orthorhombic diantimony trisulfide, Pt at an interstitial site, Δμ_i = 0 for all elements, relative to the elemental phases; rev-vdW-DF2 with HSE06 band edges (remark: a lower state may be missing; not checked against measurements); formation energy with Fermi level in mid gap: 0.57 eV; most stable charge with Fermi level in mid gap: 0.00 e